Simulation summary

[PBEsol] a-InGaZnO4 surface at a coverage of 6.9 OH/nm², band of the bend of OH bonded to Al and In (one mode per cell) at the reacting site before the step O-H* + O-AlMe2* → (O)2AlMe* + CH4 (earlier: AlMe3 monomer binds at O-H and loses Me as CH4), slab model with a cell area of 1.2 nm² (remark: not checked against measurements; one small patch, and a learned potential made the glass; rough, from few k-points): total in-plane IR intensity per cell (both components added) = 58 km/mol
[r2SCAN+rVV10] Ta(110) with 4.9 Cl per nm² on its terrace, etch step *TaO + *Cl → TaOCl(g) (the Ta is an adatom, and takes Cl from the terrace), 1.23 nm² cell (remark: other bonds change too): Ta-Cl separation at the saddle point (bond formed in the reaction) = 2.54 Å, lower bound for the TS imaginary mode (magnitude) = 77 1/cm
[r2SCAN ΔSCF on r2SCAN+rVV10 geometries] hydroxylated m-HfO2(001) slab with 7.6 bridge-bonded OH per nm² of surface, C atom (in C9H21O3Ti; bonded to 3 H and C; one of 6 alike) of the adsorbed product of the step O-H* + Ti(OiPr)4 → O-Ti(OiPr)3* + iPrOH, surface coverage 0.95 nm⁻² (remark: its lab check passed, but had no case like this; the product may have lower forms): C 1s core ionization energy (relative to the vacuum level of the surface with no adsorbate, calibrated using one experimental peak) = 289.80 eV
[binary-encounter-Bethe (BEB) theory on Hartree-Fock orbitals with an ωB97M-V threshold] gaseous SiMe3(hfac), name: (hexafluoroacetylacetonato)trimethylsilane (remark: not checked against measurements): electron-impact TICS at 12 eV = 0.220 Å², electron-impact TICS at 15 eV = 1.19 Å², electron-impact TICS at 20 eV = 4.91 Å², electron-impact TICS at 30 eV = 12.9 Å², electron-impact TICS at 50 eV = 21.5 Å², electron-impact TICS at 70 eV = 24.6 Å²
[r2SCAN] ZrSiO4 (space group I41/amd), F on O's site next to a vacancy of Si, charge -3: Bader charge of one O atom 2.0 Å from the defect center = -1.15 e, O Bader charge (mean of 2 atoms, 2.3 Å from defect centre) = -1.16 e, Bader charge of one Zr atom 2.4 Å from the defect center = 2.74 e, Bader charge of one Zr atom 2.8 Å from the defect center = 2.75 e, O Bader charge (mean of 2 atoms, 3.0 Å from defect centre) = -1.48 e, O Bader charge (mean of 2 atoms, 3.1 Å from defect centre) = -1.48 e
[rev-vdW-DF2] Ru(C2H5)F4* → Ru(C2H4)F4* + H* on Al/Ru-terminated RuAl(110) (remark: this method missed its lab check): forward barrier E_a,fwd, referenced to the adsorbed reactant = 1.05 eV
[HSE06 at r2SCAN's lattice] gallium arsenide, H–S complex (H_i–S_As), charge 0, C3v symmetry, local vibrational mode: the highest of 4, mainly a stretch of Ga-H: vibrational wavenumber in the harmonic approximation using a cell with 64 sites and a single k point = 1702 1/cm
[ωB97X-D3(BJ)] the reactant complex of the gas-phase protolysis TiBr4 + CH3CH2OH → Ti(CH3CH2O)Br3 + HBr, singlet: length of the Ti–Br bond that is cleaved in the reaction = 2.37 Å, Mayer bond order of the reaction's scissile Ti–Br bond = 1.07, length of the H–O bond that is cleaved in the reaction = 0.97 Å, Mayer bond order of the reaction's scissile H–O bond = 0.93, d(Ti–O) for the bond formed by the reaction = 2.20 Å, bond order (Mayer) of the Ti–O bond formed on going from reactants to products = 0.33
[HSE06] In replacing Si near the interface of an amorphous SiO2 layer on amorphous InGaZnO4, distance to interface 2 = 0.9 Å, in a-SiO2, O coordination number 4 (remark: one site in one model): net spin moment, q = +1 = 0.00 Bohr magnetons, length of the shortest bond formed by the In atom, with O, charge state +1 = 2.014 Å, net atomic charge on the In atom from IAO population analysis, charge state +1 = 1.34 e
[ωB97M-V//ωB97X-D3(BJ)] gas-phase dissociation Si(OMe)3(acac)⁻ → Si(OMe)3⁻ + acac, acac: acetylacetonato (remark: not checked against measurements): ΔE_diss(0 K) = 3.74 eV
[DD-PBE0 on HSE06 geometries] wurtzite AlN (space group P63mc), Ca on Al's site next to Hf on Al's site, charge -1, spin 1/2, about C1 symmetry, nucleus: Al with 4 N at 1.84 to 1.93 Å, 3.07 Å from the atom with the most spin (remark: the isotropic part lacks core polarization): isotropic component of the aluminum-27 hyperfine interaction = -4.01 MHz, b(²⁷Al) = (A_∥ − A_iso)/2 = 6.47 MHz
[r2SCAN] Sr/Si co-substituted wurtzite AlN with cation-site fractions of 12.5% Sr and 12.5% Si, σ = 0, Al36Sr6Si6N48 SQS (one configuration), lowest path found for P reversal of 48 f.u., no constraint on the path (remark: not checked against measurements): polarization switching barrier = 55.5 meV per formula unit
[HISS] antiferrodistortive strontium titanate, Pt-on-Ti substitution, μ_tot(q = 0) = 0 μB, μ_tot(q = -1) = 1 μB (remark: depends on the cell's size; may include a distortion of the host itself): generalised configuration coordinate offset ΔQ between the 0 and -1 charge states = 3.31 amu^½ Å, maximum ionic displacement between the 0 and -1 charge states = 0.28 Å
[rev-vdW-DF2 on r2SCAN+rVV10 geometries] amorphous TiSi2O6, one HCl molecule, at one cell's lowest site, centred 2.46 Å from the nearest atom of the undisturbed glass, closest contact H to O 1.63 Å (remark: not checked against measurements; a learned potential made the glass; for the intact gas, which may also react with the glass): E(host + dissolved gas) − E(host) − E(free gas) = -0.19 eV
[RPBE at r2SCAN's lattice] wurtzite GaN (space group P63mc), S on N's site next to a vacancy of Ga, charge -2, Cs symmetry, local vibrational mode: the 2nd highest of 4, in a phonon gap (remark: its lab check passed, but had no case like this): harmonic wavenumber = 394 1/cm
[harmonic transition-state theory on r2SCAN+rVV10//rev-vdW-DF2] elementary step CHOH* + * → CH* + OH* on Ir(100) (remark: the same calculation in rev-vdW-DF2 missed its lab check on barriers): log10 of the rate constant of the forward reaction in s⁻¹ at 200 °C = 9.0, log10 of the rate constant of the forward reaction in s⁻¹ at 300 °C = 9.6, log10 of the rate constant of the forward reaction in s⁻¹ at 400 °C = 10.0, log10 of the reverse rate constant in s⁻¹ at 300 °C, per site at unit coverages = 0.4
[HISS] interstitial-type O defect near the boundary of non-crystalline HfO2 on non-crystalline In2O3, d = 6.9 Å from interface 1 into a-In2O3, bonding: 2 O (q = +2), 4 In (q = -2) (remark: one site in one model; its depth differs with its charge; the same calculation in HSE06 missed its lab check): Hubbard U of the defect level, U_eff, with q = +1 as the middle charge state = -0.37 eV, Hubbard U of the defect level, U_eff, with q = 0 as the middle charge state = 1.71 eV, Hubbard U of the defect level, U_eff, with q = -1 as the middle charge state = -1.69 eV
[r2SCAN] (Ca, Hf) co-doped layered hexagonal Al0.67Sc0.33N with 4.17% Ca and 4.17% Hf on the cation sites, layers held flat, fully relaxed, single Al28Sc16Hf2Ca2N48 SQS (remark: not checked against measurements): unit-cell parameter a = 3.486 Å, c-axis lattice constant = 4.336 Å
[HISS + one-dimensional multiphonon theory with HSE06 coupling] monoclinic zirconia, Pt-on-Zr substitution, μ_tot(q = +1) = 1 μB, μ_tot(q = 0) = 0 μB (remark: the carrier changes its orbital on the way; the host also self-traps holes; from an extrapolated curve; near or past the s-wave limit, so it only shows fast capture; such values missed their lab check badly, and real capture can be far faster): σ_p (direct multiphonon, 300 K, q = 0) = 2.6e-14 cm²
[r2SCAN] VN (space group P-6m2), Mn migration by the vacancy mechanism, on V's site, paired with a vacancy of V (remark: not checked against measurements; activation energies built on it missed their lab check): migration barrier within the (001) plane = 2.36 eV, upper bound on the 3D migration barrier = 2.67 eV, highest saddle-point energy for solute jumps, relative to the most stable solute–vacancy pair = 1.73 eV
[RPBE on rescaled r2SCAN geometries] platinum dialuminide (space group No. 225), suspended (110)-oriented film, 1.25 nm in thickness,, number of atomic layers: 6, T: 300 K, transport axis: [1-10] (remark: not checked against measurements): ballistic conductance per unit width at E − E_F = -0.2 eV = 10.1 G₀/nm, ballistic conductance per unit width at E − E_F = -0.1 eV = 9.87 G₀/nm, ballistic conductance per unit width at E − E_F = +0.1 eV = 10.2 G₀/nm, ballistic conductance per unit width at E − E_F = +0.2 eV = 10.4 G₀/nm
[LAK on r2SCAN geometries] indium gallium oxide (amorphous, 1 In per 5 Ga), In atom (bonded to 6 O; 3.44 Å from the defect) at interstitial H (charge +1; as a hydroxyl; nearest metals Ga at 2.4 Å, Ga at 2.6 Å, Ga at 2.9 Å, Ga at 2.9 Å and In at 3.1 Å) (remark: such values missed their lab check, which had only other elements; a learned potential made the glass; includes a lasting rearrangement of the glass): ¹¹⁵In NQCC (C_Q) = -150 MHz
[HSE06 on r2SCAN geometries] amorphous mixed oxide of indium, gallium and zinc in the atomic proportions 5:1:6, O atom (bonded to 1 In and 3 Zn; 2.65 Å from the defect) at interstitial H (charge -1; as a hydroxyl; nearest metals Zn at 2.3 Å, Zn at 2.4 Å, Zn at 2.5 Å, In at 2.9 Å and Zn at 2.9 Å) (remark: such values missed their lab check; a learned potential made the glass; it may ionize in a larger cell; metals trap two of the electrons, and in HSE06 such forms are almost never as stable as charge +1; includes a lasting rearrangement of the glass): ¹⁷O quadrupole coupling constant (C_Q) = -1.45 MHz
[HSE06] magnesium oxide, Ge-on-Mg substitution, μ_tot(q = +2) = 0 μB, μ_tot(q = +1) = 1 μB (remark: one charge is never the lowest (negative U)): generalised configuration coordinate offset ΔQ between the +2 and +1 charge states = 1.71 amu^½ Å, maximum ionic displacement between the +2 and +1 charge states = 0.17 Å
[PBEsol + harmonic transition-state theory on rescaled r2SCAN geometries and vibrations] tungsten disilicide (space group No. 139), F interstitial migration, easiest diffusion direction, lying in (001) (remark: not checked against measurements; most of the impurity would be trapped at vacancies, so a measured diffusivity would be lower): log₁₀ D (D in m²/s) at 100 °C = -10.3, log₁₀ D (D in m²/s) at 400 °C = -8.8, log₁₀ D (D in m²/s) at 800 °C = -8.1, diffusion E_a (local Arrhenius slope, 400 °C) = 0.25 eV, log10 of the diffusion pre-exponential factor D_0 (m²/s) at 400 °C = -6.9
[r2SCAN+rVV10] shorted FeCAP made of (001)-oriented Pca21 Hf0.5Zr0.5O2 and Mo(110) electrodes, t = 8 cation layers, ordered alloy, bcc Mo strained to film, monodomain, abrupt interfaces, P = 0 for cubic fluorite, +1/2 N per outermost cation at top interface, P down (away from top) (remark: not checked against measurements): through-thickness electric field in the film (positive along P, negative against it) = 0.9 MV/cm
[rev-vdW-DF2] hydroxylated wurtzite ZnO(0001), with 5.6 bridging OH per nm², ordered monolayer of the aminosilane C16H37NSi (O-H* + R-SiMe2(NMe2) → O-SiMe2R* + HNMe2, R = dodecyl) (remark: this kind of calculation missed its lab check; the polar slab has an unscreened field): optimal packing density in terms of energy per molecule, comparing 2.22 and 2.77 = 2.77 molecules/nm²
[HISS] interstitial-type N defect near the boundary of non-crystalline Al2O3 on non-crystalline InGaZnO4, 1.1 Å into the amorphous InGaZnO4 from interface 1, bonded to 1 Ga + 2 O at charge +3, bonded to 1 Al + 1 Ga + 1 O + 1 Zn at charge -1 (remark: one site in one model; shallow levels aren't counted; a more oxidized form may be more stable): q(E_F = E_VBM), a-InGaZnO4 = 3 e, most stable charge state when E_F lies at the CBM of a-InGaZnO4 = -1 e
[ωB97M-V//ωB97X-D3(BJ)] gaseous Mg(CF3)2, name: bis(trifluoromethyl)magnesium (remark: not checked against measurements; probably too low, as the hole spreads too widely): vertical IE = 10.66 eV
[PW6B95-D3(BJ)//ωB97X-D3(BJ)] gas-phase protolysis TaH3Cp2 + CH3OH → TaH2(CH3O)Cp2 + H2 (remark: the same calculation in ωB97M-V missed its lab check on activation energies): enthalpy of the singlet transition state relative to the separated reactants at 298 K = 113.5 kJ mol⁻¹
[HSE06] beta-gallium oxide (space group No. 12), Li–Fe complex (Li_Ga–Fe_Ga), charge -1, spin 2, on the Ga site with 4 O at a mean 1.84 Å and the Ga site with 6 O at a mean 2.00 Å, about C1 symmetry, nucleus: O with 1 Fe at 1.70 Å, 1 Ga at 2.03 Å and 1 Li at 2.09 Å, 1.7 Å from the atom with the most spin: ¹⁷O HFC principal value A_ii (lowest in magnitude) = -16.0 MHz, ¹⁷O HFC principal value A_ii (second largest in magnitude) = 16.2 MHz, ¹⁷O HFC principal value A_ii (greatest in magnitude) = -26.4 MHz, core-polarization contribution to the ¹⁷O isotropic hyperfine coupling constant = 3.14 MHz
[LAK on r2SCAN geometries] amorphous Ga-Zn oxide (Ga:Zn = 5:1), O atom (bonded to 3 Ga; 3.60 Å from the defect) at an O vacancy (charge +2; the missing O was bonded to 4 Ga; nearest metals Ga at 2.0 Å, Ga at 2.1 Å, Ga at 2.3 Å, Ga at 2.4 Å and Ga at 3.6 Å) (remark: such values missed their lab check; a learned potential made the glass): ¹⁷O quadrupole coupling constant (C_Q) = 4.62 MHz